Computed values

GeSi$_2$O$_6$ (space group C2), +0.5% biaxial strain parallel to (001) by mBJ → computed minimum direct band gap 7.500 eV